BeInAsTe [P3m1], temperature: 300 | Boltzmann equation in PET-MAD, on a structure that the potential relaxed and DFT didn't | mean phonon thermal conductivity κph at room temperature from the Peierls-Boltzmann equation with a learned interatomic potential 14.77 W m⁻¹ K⁻¹ | largest principal value of the lattice thermal conductivity tensor at room temperature (machine learning interatomic potential, phonon BTE) 16.53 W m⁻¹ K⁻¹ | phonon thermal conductivity κph in the direction where it is lowest, from the Boltzmann equation with an ML potential at room temperature 11.24 W m⁻¹ K⁻¹ | ratio of maximum to minimum directional lattice thermal conductivity at room temperature from the Boltzmann transport equation with a machine learning interatomic potential 1.47 | average isotopically pure lattice thermal conductivity at room temperature (BTE, machine-learning potential) 15.46 W m⁻¹ K⁻¹ | off-diagonal fraction κOD/κL at room temperature (phonon Boltzmann transport, MLFF) 1.11 %
Lu₂O₂(O₂) [C2/m], temperature: 300 | Boltzmann equation in PET-MAD, on a structure that the potential relaxed and DFT didn't | mean phonon thermal conductivity κph at room temperature from the Peierls-Boltzmann equation with a learned interatomic potential 15.99 W m⁻¹ K⁻¹ | largest principal value of the lattice thermal conductivity tensor at room temperature (machine learning interatomic potential, phonon BTE) 17.44 W m⁻¹ K⁻¹ | phonon thermal conductivity κph in the direction where it is lowest, from the Boltzmann equation with an ML potential at room temperature 13.13 W m⁻¹ K⁻¹ | ratio of maximum to minimum directional lattice thermal conductivity at room temperature from the Boltzmann transport equation with a machine learning interatomic potential 1.33 | average isotopically pure lattice thermal conductivity at room temperature (BTE, machine-learning potential) 16.00 W m⁻¹ K⁻¹ | MLIP-BTE average phonon linewidth normalized by frequency at room temperature 1.41 %
Cs₃AgAl₄O₈ [P1̄], temperature: 300 | Boltzmann equation in PET-MAD, on a structure that the potential relaxed and DFT didn't | mean phonon thermal conductivity κph at room temperature from the Peierls-Boltzmann equation with a learned interatomic potential 1.03 W m⁻¹ K⁻¹ | largest principal value of the lattice thermal conductivity tensor at room temperature (machine learning interatomic potential, phonon BTE) 1.54 W m⁻¹ K⁻¹ | phonon thermal conductivity κph in the direction where it is lowest, from the Boltzmann equation with an ML potential at room temperature 0.22 W m⁻¹ K⁻¹ | ratio of maximum to minimum directional lattice thermal conductivity at room temperature from the Boltzmann transport equation with a machine learning interatomic potential 6.95 | average isotopically pure lattice thermal conductivity at room temperature (BTE, machine-learning potential) 1.03 W m⁻¹ K⁻¹ | MLIP-BTE average phonon linewidth normalized by frequency at room temperature 3.63 %
Zn₂GeTe₄ [I4̄], temperature: 300 | Boltzmann equation in PET-MAD, on a structure that the potential relaxed and DFT didn't | mean phonon thermal conductivity κph at room temperature from the Peierls-Boltzmann equation with a learned interatomic potential 5.81 W m⁻¹ K⁻¹ | largest principal value of the lattice thermal conductivity tensor at room temperature (machine learning interatomic potential, phonon BTE) 6.21 W m⁻¹ K⁻¹ | phonon thermal conductivity κph in the direction where it is lowest, from the Boltzmann equation with an ML potential at room temperature 5.01 W m⁻¹ K⁻¹ | ratio of maximum to minimum directional lattice thermal conductivity at room temperature from the Boltzmann transport equation with a machine learning interatomic potential 1.24 | average isotopically pure lattice thermal conductivity at room temperature (BTE, machine-learning potential) 6.00 W m⁻¹ K⁻¹ | MLIP-BTE average phonon linewidth normalized by frequency at room temperature 0.97 %
RbYHgTe₃ [Cmcm], temperature: 300 | Boltzmann equation in PET-MAD, on a structure that the potential relaxed and DFT didn't | mean phonon thermal conductivity κph at room temperature from the Peierls-Boltzmann equation with a learned interatomic potential 0.61 W m⁻¹ K⁻¹ | largest principal value of the lattice thermal conductivity tensor at room temperature (machine learning interatomic potential, phonon BTE) 0.90 W m⁻¹ K⁻¹ | phonon thermal conductivity κph in the direction where it is lowest, from the Boltzmann equation with an ML potential at room temperature 0.26 W m⁻¹ K⁻¹ | ratio of maximum to minimum directional lattice thermal conductivity at room temperature from the Boltzmann transport equation with a machine learning interatomic potential 3.45 | average isotopically pure lattice thermal conductivity at room temperature (BTE, machine-learning potential) 0.61 W m⁻¹ K⁻¹ | MLIP-BTE average phonon linewidth normalized by frequency at room temperature 4.85 %
ordered Cd₀.₅Zn₀.₅S [R3m], temperature: 300 | Boltzmann equation in PET-MAD, on a structure that the potential relaxed and DFT didn't | mean phonon thermal conductivity κph at room temperature from the Peierls-Boltzmann equation with a learned interatomic potential 9.12 W m⁻¹ K⁻¹ | largest principal value of the lattice thermal conductivity tensor at room temperature (machine learning interatomic potential, phonon BTE) 9.28 W m⁻¹ K⁻¹ | phonon thermal conductivity κph in the direction where it is lowest, from the Boltzmann equation with an ML potential at room temperature 8.79 W m⁻¹ K⁻¹ | ratio of maximum to minimum directional lattice thermal conductivity at room temperature from the Boltzmann transport equation with a machine learning interatomic potential 1.06 | average isotopically pure lattice thermal conductivity at room temperature (BTE, machine-learning potential) 9.50 W m⁻¹ K⁻¹ | MLIP-BTE average phonon linewidth normalized by frequency at room temperature 1.87 %
ordered Cs₀.₂₅K₀.₇₅AlO₂ [Pca2₁], temperature: 300 | Boltzmann equation in PET-MAD, on a structure that the potential relaxed and DFT didn't | mean phonon thermal conductivity κph at room temperature from the Peierls-Boltzmann equation with a learned interatomic potential 1.93 W m⁻¹ K⁻¹ | largest principal value of the lattice thermal conductivity tensor at room temperature (machine learning interatomic potential, phonon BTE) 2.03 W m⁻¹ K⁻¹ | phonon thermal conductivity κph in the direction where it is lowest, from the Boltzmann equation with an ML potential at room temperature 1.77 W m⁻¹ K⁻¹ | ratio of maximum to minimum directional lattice thermal conductivity at room temperature from the Boltzmann transport equation with a machine learning interatomic potential 1.15 | average isotopically pure lattice thermal conductivity at room temperature (BTE, machine-learning potential) 1.93 W m⁻¹ K⁻¹ | MLIP-BTE average phonon linewidth normalized by frequency at room temperature 4.20 %
ordered Hg₀.₅Cd₀.₅AsP [P4₁], temperature: 300 | Boltzmann equation in PET-MAD, on a structure that the potential relaxed and DFT didn't | mean phonon thermal conductivity κph at room temperature from the Peierls-Boltzmann equation with a learned interatomic potential 0.86 W m⁻¹ K⁻¹ | average isotopically pure lattice thermal conductivity at room temperature (BTE, machine-learning potential) 0.86 W m⁻¹ K⁻¹ | MLIP-BTE average phonon linewidth normalized by frequency at room temperature 2.42 % | off-diagonal fraction κOD/κL at room temperature (phonon Boltzmann transport, MLFF) 9.07 % | four-phonon scattering fraction for heat-carrying phonons at room temperature (BTE, MLIP) 11.0 % | MLIP-BTE mean free path Λ50 at 50% thermal conductivity accumulation at room temperature 51.5 nm
LiAlSn₃O₈ [P6₃mc], temperature: 300 | Boltzmann equation in PET-MAD, on a structure that the potential relaxed and DFT didn't | mean phonon thermal conductivity κph at room temperature from the Peierls-Boltzmann equation with a learned interatomic potential 8.56 W m⁻¹ K⁻¹ | largest principal value of the lattice thermal conductivity tensor at room temperature (machine learning interatomic potential, phonon BTE) 9.52 W m⁻¹ K⁻¹ | phonon thermal conductivity κph in the direction where it is lowest, from the Boltzmann equation with an ML potential at room temperature 6.66 W m⁻¹ K⁻¹ | ratio of maximum to minimum directional lattice thermal conductivity at room temperature from the Boltzmann transport equation with a machine learning interatomic potential 1.43 | average isotopically pure lattice thermal conductivity at room temperature (BTE, machine-learning potential) 8.85 W m⁻¹ K⁻¹ | MLIP-BTE average phonon linewidth normalized by frequency at room temperature 1.49 %
CuScS₂ [P3m1], temperature: 300 | Boltzmann equation in PET-MAD, on a structure that the potential relaxed and DFT didn't | mean phonon thermal conductivity κph at room temperature from the Peierls-Boltzmann equation with a learned interatomic potential 4.42 W m⁻¹ K⁻¹ | largest principal value of the lattice thermal conductivity tensor at room temperature (machine learning interatomic potential, phonon BTE) 4.77 W m⁻¹ K⁻¹ | phonon thermal conductivity κph in the direction where it is lowest, from the Boltzmann equation with an ML potential at room temperature 3.71 W m⁻¹ K⁻¹ | ratio of maximum to minimum directional lattice thermal conductivity at room temperature from the Boltzmann transport equation with a machine learning interatomic potential 1.29 | average isotopically pure lattice thermal conductivity at room temperature (BTE, machine-learning potential) 4.44 W m⁻¹ K⁻¹ | MLIP-BTE average phonon linewidth normalized by frequency at room temperature 2.96 %
ZrAuIn [F-43m], temperature: 300 | Boltzmann equation in PET-MAD, on a structure that the potential relaxed and DFT didn't | mean phonon thermal conductivity κph at room temperature from the Peierls-Boltzmann equation with a learned interatomic potential 6.86 W m⁻¹ K⁻¹ | largest principal value of the lattice thermal conductivity tensor at room temperature (machine learning interatomic potential, phonon BTE) 6.86 W m⁻¹ K⁻¹ | phonon thermal conductivity κph in the direction where it is lowest, from the Boltzmann equation with an ML potential at room temperature 6.86 W m⁻¹ K⁻¹ | ratio of maximum to minimum directional lattice thermal conductivity at room temperature from the Boltzmann transport equation with a machine learning interatomic potential 1.00 | average isotopically pure lattice thermal conductivity at room temperature (BTE, machine-learning potential) 6.90 W m⁻¹ K⁻¹ | MLIP-BTE average phonon linewidth normalized by frequency at room temperature 1.21 %
Cs₂BiSb [P2₁2₁2₁], temperature: 300 | Boltzmann equation in PET-MAD, on a structure that the potential relaxed and DFT didn't | mean phonon thermal conductivity κph at room temperature from the Peierls-Boltzmann equation with a learned interatomic potential 0.20 W m⁻¹ K⁻¹ | largest principal value of the lattice thermal conductivity tensor at room temperature (machine learning interatomic potential, phonon BTE) 0.29 W m⁻¹ K⁻¹ | phonon thermal conductivity κph in the direction where it is lowest, from the Boltzmann equation with an ML potential at room temperature 0.15 W m⁻¹ K⁻¹ | ratio of maximum to minimum directional lattice thermal conductivity at room temperature from the Boltzmann transport equation with a machine learning interatomic potential 1.98 | average isotopically pure lattice thermal conductivity at room temperature (BTE, machine-learning potential) 0.20 W m⁻¹ K⁻¹ | MLIP-BTE average phonon linewidth normalized by frequency at room temperature 5.53 %
Ca₂Mg₂AlON₃ [P3m1], temperature: 300, grain: 20 | Boltzmann equation in PET-MAD, on a structure that the potential relaxed and DFT didn't | mean phonon thermal conductivity κph at room temperature from the Peierls-Boltzmann equation with a learned interatomic potential 12.83 W m⁻¹ K⁻¹ | largest principal value of the lattice thermal conductivity tensor at room temperature (machine learning interatomic potential, phonon BTE) 15.53 W m⁻¹ K⁻¹ | phonon thermal conductivity κph in the direction where it is lowest, from the Boltzmann equation with an ML potential at room temperature 7.42 W m⁻¹ K⁻¹ | ratio of maximum to minimum directional lattice thermal conductivity at room temperature from the Boltzmann transport equation with a machine learning interatomic potential 2.09 | average isotopically pure lattice thermal conductivity at room temperature (BTE, machine-learning potential) 13.11 W m⁻¹ K⁻¹ | MLIP-BTE average phonon linewidth normalized by frequency at room temperature 1.30 %
CsCdP [P4/nmm], temperature: 300 | Boltzmann equation in PET-MAD, on a structure that the potential relaxed and DFT didn't | mean phonon thermal conductivity κph at room temperature from the Peierls-Boltzmann equation with a learned interatomic potential 2.00 W m⁻¹ K⁻¹ | largest principal value of the lattice thermal conductivity tensor at room temperature (machine learning interatomic potential, phonon BTE) 2.55 W m⁻¹ K⁻¹ | phonon thermal conductivity κph in the direction where it is lowest, from the Boltzmann equation with an ML potential at room temperature 0.92 W m⁻¹ K⁻¹ | ratio of maximum to minimum directional lattice thermal conductivity at room temperature from the Boltzmann transport equation with a machine learning interatomic potential 2.77 | average isotopically pure lattice thermal conductivity at room temperature (BTE, machine-learning potential) 2.02 W m⁻¹ K⁻¹ | MLIP-BTE average phonon linewidth normalized by frequency at room temperature 2.29 %
HfW₃O₈ [P3m1], temperature: 300 | Boltzmann equation in PET-MAD, on a structure that the potential relaxed and DFT didn't | mean phonon thermal conductivity κph at room temperature from the Peierls-Boltzmann equation with a learned interatomic potential 14.41 W m⁻¹ K⁻¹ | largest principal value of the lattice thermal conductivity tensor at room temperature (machine learning interatomic potential, phonon BTE) 15.97 W m⁻¹ K⁻¹ | phonon thermal conductivity κph in the direction where it is lowest, from the Boltzmann equation with an ML potential at room temperature 11.30 W m⁻¹ K⁻¹ | ratio of maximum to minimum directional lattice thermal conductivity at room temperature from the Boltzmann transport equation with a machine learning interatomic potential 1.41 | average isotopically pure lattice thermal conductivity at room temperature (BTE, machine-learning potential) 14.59 W m⁻¹ K⁻¹ | MLIP-BTE average phonon linewidth normalized by frequency at room temperature 0.79 %
La₂ThO₄S [R3̄m], temperature: 300 | Boltzmann equation in PET-MAD, on a structure that the potential relaxed and DFT didn't | mean phonon thermal conductivity κph at room temperature from the Peierls-Boltzmann equation with a learned interatomic potential 6.43 W m⁻¹ K⁻¹ | largest principal value of the lattice thermal conductivity tensor at room temperature (machine learning interatomic potential, phonon BTE) 7.68 W m⁻¹ K⁻¹ | phonon thermal conductivity κph in the direction where it is lowest, from the Boltzmann equation with an ML potential at room temperature 3.94 W m⁻¹ K⁻¹ | ratio of maximum to minimum directional lattice thermal conductivity at room temperature from the Boltzmann transport equation with a machine learning interatomic potential 1.95 | average isotopically pure lattice thermal conductivity at room temperature (BTE, machine-learning potential) 6.44 W m⁻¹ K⁻¹ | MLIP-BTE average phonon linewidth normalized by frequency at room temperature 2.00 %
Cs₃TlTe₃ [Cmce], temperature: 300 | Boltzmann equation in PET-MAD, on a structure that the potential relaxed and DFT didn't | mean phonon thermal conductivity κph at room temperature from the Peierls-Boltzmann equation with a learned interatomic potential 0.25 W m⁻¹ K⁻¹ | largest principal value of the lattice thermal conductivity tensor at room temperature (machine learning interatomic potential, phonon BTE) 0.26 W m⁻¹ K⁻¹ | phonon thermal conductivity κph in the direction where it is lowest, from the Boltzmann equation with an ML potential at room temperature 0.24 W m⁻¹ K⁻¹ | ratio of maximum to minimum directional lattice thermal conductivity at room temperature from the Boltzmann transport equation with a machine learning interatomic potential 1.10 | average isotopically pure lattice thermal conductivity at room temperature (BTE, machine-learning potential) 0.25 W m⁻¹ K⁻¹ | MLIP-BTE average phonon linewidth normalized by frequency at room temperature 5.70 %
BaDyAgTe₃ [Cmcm], temperature: 300 | Boltzmann equation in PET-OMat, on a structure that the potential relaxed and DFT didn't | mean phonon thermal conductivity κph at room temperature from the Peierls-Boltzmann equation with a learned interatomic potential 0.84 W m⁻¹ K⁻¹ | largest principal value of the lattice thermal conductivity tensor at room temperature (machine learning interatomic potential, phonon BTE) 1.21 W m⁻¹ K⁻¹ | phonon thermal conductivity κph in the direction where it is lowest, from the Boltzmann equation with an ML potential at room temperature 0.56 W m⁻¹ K⁻¹ | ratio of maximum to minimum directional lattice thermal conductivity at room temperature from the Boltzmann transport equation with a machine learning interatomic potential 2.18 | average isotopically pure lattice thermal conductivity at room temperature (BTE, machine-learning potential) 0.84 W m⁻¹ K⁻¹ | MLIP-BTE average phonon linewidth normalized by frequency at room temperature 3.40 %
Li₂CuSb [F4̄3m], temperature: 300 | Boltzmann equation in PET-MAD, on a structure that the potential relaxed and DFT didn't | mean phonon thermal conductivity κph at room temperature from the Peierls-Boltzmann equation with a learned interatomic potential 4.41 W m⁻¹ K⁻¹ | largest principal value of the lattice thermal conductivity tensor at room temperature (machine learning interatomic potential, phonon BTE) 4.41 W m⁻¹ K⁻¹ | phonon thermal conductivity κph in the direction where it is lowest, from the Boltzmann equation with an ML potential at room temperature 4.41 W m⁻¹ K⁻¹ | ratio of maximum to minimum directional lattice thermal conductivity at room temperature from the Boltzmann transport equation with a machine learning interatomic potential 1.00 | average isotopically pure lattice thermal conductivity at room temperature (BTE, machine-learning potential) 4.47 W m⁻¹ K⁻¹ | MLIP-BTE average phonon linewidth normalized by frequency at room temperature 3.07 %
Cs4BiSb3 [P-1], temperature: 300 | Boltzmann equation in PET-MAD, on a structure that the potential relaxed and DFT didn't | mean phonon thermal conductivity κph at room temperature from the Peierls-Boltzmann equation with a learned interatomic potential 0.31 W m⁻¹ K⁻¹ | largest principal value of the lattice thermal conductivity tensor at room temperature (machine learning interatomic potential, phonon BTE) 0.42 W m⁻¹ K⁻¹ | phonon thermal conductivity κph in the direction where it is lowest, from the Boltzmann equation with an ML potential at room temperature 0.21 W m⁻¹ K⁻¹ | ratio of maximum to minimum directional lattice thermal conductivity at room temperature from the Boltzmann transport equation with a machine learning interatomic potential 2.00 | average isotopically pure lattice thermal conductivity at room temperature (BTE, machine-learning potential) 0.31 W m⁻¹ K⁻¹ | MLIP-BTE average phonon linewidth normalized by frequency at room temperature 4.54 %
Mg₃VO₄ [Pm3̄m], temperature: 300 | Boltzmann equation in PET-OMat, on a structure that the potential relaxed and DFT didn't (remark: without scattering by spins) | mean phonon thermal conductivity κph at room temperature from the Peierls-Boltzmann equation with a learned interatomic potential 26.98 W m⁻¹ K⁻¹ | largest principal value of the lattice thermal conductivity tensor at room temperature (machine learning interatomic potential, phonon BTE) 26.98 W m⁻¹ K⁻¹ | phonon thermal conductivity κph in the direction where it is lowest, from the Boltzmann equation with an ML potential at room temperature 26.98 W m⁻¹ K⁻¹ | ratio of maximum to minimum directional lattice thermal conductivity at room temperature from the Boltzmann transport equation with a machine learning interatomic potential 1.00 | average isotopically pure lattice thermal conductivity at room temperature (BTE, machine-learning potential) 28.03 W m⁻¹ K⁻¹ | MLIP lattice thermal conductivity in the a direction at room temperature from the phonon BTE 26.98 W m⁻¹ K⁻¹
ordered Cs₁.₅Na₀.₅HfO₃ [Ima2], temperature: 300 | Boltzmann equation in PET-MAD, on a structure that the potential relaxed and DFT didn't | mean phonon thermal conductivity κph at room temperature from the Peierls-Boltzmann equation with a learned interatomic potential 0.78 W m⁻¹ K⁻¹ | largest principal value of the lattice thermal conductivity tensor at room temperature (machine learning interatomic potential, phonon BTE) 1.36 W m⁻¹ K⁻¹ | phonon thermal conductivity κph in the direction where it is lowest, from the Boltzmann equation with an ML potential at room temperature 0.43 W m⁻¹ K⁻¹ | ratio of maximum to minimum directional lattice thermal conductivity at room temperature from the Boltzmann transport equation with a machine learning interatomic potential 3.18 | average isotopically pure lattice thermal conductivity at room temperature (BTE, machine-learning potential) 0.79 W m⁻¹ K⁻¹ | MLIP-BTE average phonon linewidth normalized by frequency at room temperature 4.80 %
MgAl₂SiN₄ [Pc], temperature: 300 | Boltzmann equation in PET-MAD, on a structure that the potential relaxed and DFT didn't | mean phonon thermal conductivity κph at room temperature from the Peierls-Boltzmann equation with a learned interatomic potential 93.99 W m⁻¹ K⁻¹ | largest principal value of the lattice thermal conductivity tensor at room temperature (machine learning interatomic potential, phonon BTE) 96.30 W m⁻¹ K⁻¹ | phonon thermal conductivity κph in the direction where it is lowest, from the Boltzmann equation with an ML potential at room temperature 90.75 W m⁻¹ K⁻¹ | ratio of maximum to minimum directional lattice thermal conductivity at room temperature from the Boltzmann transport equation with a machine learning interatomic potential 1.06 | average isotopically pure lattice thermal conductivity at room temperature (BTE, machine-learning potential) 97.66 W m⁻¹ K⁻¹ | MLIP-BTE average phonon linewidth normalized by frequency at room temperature 0.31 %
NaTlS [Pnma], temperature: 300 | Boltzmann equation in PET-MAD, on a structure that the potential relaxed and DFT didn't | mean phonon thermal conductivity κph at room temperature from the Peierls-Boltzmann equation with a learned interatomic potential 0.81 W m⁻¹ K⁻¹ | largest principal value of the lattice thermal conductivity tensor at room temperature (machine learning interatomic potential, phonon BTE) 0.83 W m⁻¹ K⁻¹ | phonon thermal conductivity κph in the direction where it is lowest, from the Boltzmann equation with an ML potential at room temperature 0.76 W m⁻¹ K⁻¹ | ratio of maximum to minimum directional lattice thermal conductivity at room temperature from the Boltzmann transport equation with a machine learning interatomic potential 1.09 | average isotopically pure lattice thermal conductivity at room temperature (BTE, machine-learning potential) 0.81 W m⁻¹ K⁻¹ | MLIP-BTE average phonon linewidth normalized by frequency at room temperature 7.46 %